Simulation summary

According to r2SCAN, La<sub>2</sub>Au<sub>6</sub>Sn [P-3m1] has a shear modulus of elasticity of 18.8 GPa, an E-modulus of 52.8 GPa, a negative ratio of transverse to axial strain of 0.41, a crystal density of 12.9 g/cc, a bulk modulus −V(∂P/∂V) of 93.8 GPa and a universal anisotropy factor A<sub>U</sub> of 3.4. At the r2SCAN level, Y<sub>2</sub>HfZrP<sub>4</sub> [P2/m] shows an absolute value of the nuclear quadrupole coupling constant of zirconium of 6.56 MHz and a highest zero-field quadrupole resonance frequency of the Zr nuclei of 1.97 MHz. At the r2SCAN+rVV10 level, AgBi<sub>2</sub>SnS<sub>5</sub> [Cmc2<sub>1</sub>] shows a maximum ρλ over the transport axes of 167 ×10⁻¹⁶ Ω m². According to HSE06, Tl2Zr(AsO4)2 [P-3] has a computed electronic band gap of 4.9 eV. At the r2SCAN+rVV10 level, Sn<sub>4</sub>TeSe<sub>3</sub> [Pm] shows a mean Sn Bader volume of 25.0 Å³, a mean Te Bader volume of 35.6 Å³ and a mean Se Bader volume of 30.9 Å³. According to HSE06, (C<sub>6</sub>H<sub>10</sub>O<sub>4</sub>N<sub>2</sub>)Cl<sub>2</sub> [P-1] has a computed electronic band gap of 4.3 eV. At the r2SCAN level, La<sub>4</sub>Mg<sub>3</sub>Al [R-3m] shows an EFG V<sub>zz</sub> (Al) of -0.20 ×10²¹ V/m², an EFG asymmetry parameter η at the Al site of 0.00, an absolute value of the nuclear quadrupole coupling constant of aluminum of 0.724 MHz and a highest zero-field quadrupole resonance frequency of the Al nuclei of 0.217 MHz. According to r2SCAN, Li4P2O8·4H2O [P21/c] has an EFG V<sub>zz</sub> (P) of 5.76 ×10²¹ V/m² and an EFG asymmetry parameter η at the P site of 0.18. At the r2SCAN level, RhPd<sub>2</sub>In<sub>4</sub> [I4/mmm] shows a reflectivity (450 nm) of 47 %, a reflectivity (550 nm) of 44 %, a reflectivity (633 nm) of 42 % and a reflectivity (650 nm) of 43 %. At the r2SCAN+rVV10 shifted to the HSE06 gap level, Ca<sub>5</sub>Si<sub>2</sub>Te<sub>2</sub> [Cmce] shows a RI at 589 nm (along a) of 3.73, a real part of the refractive index for E ∥ b at 589 nm of 3.72 and a RI at 589 nm (along c) of 3.96. According to r2SCAN+rVV10, RbSeBr<sub>3</sub> [P1] has a distance between the nearest selenium and bromine atoms of 2.42 angstrom and a distance between the nearest rubidium and bromine atoms of 3.43 angstrom. According to r2SCAN, KAgCrO<sub>4</sub> [P2<sub>1</sub>/m] has an electron DOS effective mass of 4.6 m₀, a 300 K effective density of conduction-band states N<sub>C</sub> of 2.4e+20 cm^-3, an energy offset of the second conduction band from the first of 0.11 eV, a hole effective mass of 6.7 m₀, a density of states effective mass of holes of 11 m₀ and a valence-band effective DOS at 300 K of 9.3e+20 cm^-3.